{"compound": "Hf4MnAs", "space_group": "P4/mcc", "method": "PBE", "total magnetic moment per atom [μB/atom]": 0.0}
{"compound": "Ir3VO8", "space_group": "No. 65", "system": "at the lattice parameters of Nb3VO8", "method": "PBE", "total magnetic moment per atom [μB/atom]": 0.0}
{"compound": "Tl2MnGeTe4", "space_group": "No. 121", "system": "biaxially strained by +2.4% in the (001) plane, cell otherwise fixed", "method": "PBEsol", "total magnetic moment per atom [μB/atom]": 0.0}
{"compound": "HfVS4", "system": "2D sheet, uniaxially strained in-plane by -0.8%, normal to a shortest lattice vector", "method": "LDA", "total magnetic moment per atom [μB/atom]": 0.1}